DFT results

Compound & Case & Functional & Remark & Result \\
\hline
the gas-phase oxidative addition Rh(Me-amd)(CO)2 + HI → RhH(Me-amd)I(CO)2 & Me-amd: N,N'-dimethylacetamidinate & ωB97X-D3(BJ) & - & ΔS‡ (298 K, 1 bar, singlet path, vs. separated reactants) -157.0 J/(mol K); ΔZPVE from the separated reactants to the singlet TS 3.9 kJ/mol \\
reaction of SiBr4 with CH3CH(CH3)OH to form SiBr3OCH(CH3)2 and HBr in the gas phase & - & ωB97X-D3(BJ) & - & ΔS‡ (298 K, 1 bar, singlet path, vs. separated reactants) -179.7 J/(mol K); ΔZPVE from the separated reactants to the singlet TS -0.7 kJ/mol \\
homogeneous gas-phase silylation step CoCl2 + SiHCl3 → Co(SiCl3)Cl + HCl & - & ωB97X-D3(BJ) & - & quartet-path activation entropy (298 K, 1 bar) relative to the isolated reactants -133.7 J/(mol K); ΔZPE‡, quartet, vs. separated reactants -7.5 kJ/mol \\
gas-phase silylation Ni(tmeda)Cl2 + SiHCl3 → Ni(SiCl3)(tmeda)Cl + HCl & tmeda: tetramethylethylenediamine & ωB97X-D3(BJ) (ωB97X-V for some structures) & - & standard entropy of activation at 298 K (p° = 1 bar) on the triplet surface with respect to infinitely separated reactants -180.1 J/(mol K); zero-point energy contribution to the activation enthalpy relative to the separated reactants on the triplet pathway -9.0 kJ/mol \\
gas-phase protolysis Ni(EtCp)2 + HI → Ni(EtCp)I + EtCpH & EtCpH: 1-ethylcyclopentadiene & ωB97X-D3(BJ) & - & standard entropy of activation at 298 K (p° = 1 bar) on the triplet surface with respect to infinitely separated reactants -152.7 J/(mol K); zero-point energy contribution to the activation enthalpy relative to the separated reactants on the triplet pathway 0.5 kJ/mol \\
gas-phase reaction ZnMe(OEt) → ZnHMe + MeCHO & - & PBE0-D3(BJ) & not checked against measurements & ΔS^‡ for one step at 298 K, 1 bar 0 J/(mol K) \\
gas-phase ligand exchange between Ti(N(CH3)2)4 and SiH(CH3)3 yielding TiH(N(CH3)2)3 and Si(CH3)3(N(CH3)2) & - & ωB97X-D3(BJ) & - & ΔS‡ (298 K, 1 bar, singlet path, vs. separated reactants) -223.8 J/(mol K); ΔZPVE from the separated reactants to the singlet TS 13.8 kJ/mol \\
the gas-phase silylation Hf(N(CH3)2)4 + Si2H6 → Hf(N(CH3)2)3(SiH3) + SiH3N(CH3)2 & - & ωB97X-D3(BJ) & - & ΔS‡ (298 K, 1 bar, singlet path, vs. separated reactants) -224.6 J/(mol K); ΔZPVE from the separated reactants to the singlet TS 17.3 kJ/mol \\
reaction of Pt(CH3)2(CO)2 with CH3OH to form Pt(CH3O)(CH3)(CO)2 and CH4 in the gas phase & - & ωB97X-D3(BJ) & - & ΔS‡ (298 K, 1 bar, singlet path, vs. separated reactants) -171.5 J/(mol K); ΔZPVE from the separated reactants to the singlet TS -9.1 kJ/mol \\
reaction of AlCl2F with HCl to form AlCl3 and HF in the gas phase & - & ωB97X-D3(BJ) & - & ΔS‡ (298 K, 1 bar, singlet path, vs. separated reactants) -145.3 J/(mol K); ΔZPVE from the separated reactants to the singlet TS 1.1 kJ/mol \\
the gas-phase protolysis MoO2(acac)2 + CH3CH(CH3)OH → MoO2(CH3CH(CH3)O)(acac) + Hacac & Hacac: acetylacetone (enol), acac: acetylacetonate & ωB97X-D3(BJ) & - & ΔS‡ (298 K, 1 bar, singlet path, vs. separated reactants) -190.3 J/(mol K); ΔZPVE from the separated reactants to the singlet TS -5.9 kJ/mol \\
addition RuO4(g) + HF(g) → RuO3(OH)F(g) & - & ωB97X-D3(BJ) & - & ΔS‡ (298 K, 1 bar, singlet path, vs. separated reactants) -129.1 J/(mol K); ΔZPVE from the separated reactants to the singlet TS 1.9 kJ/mol \\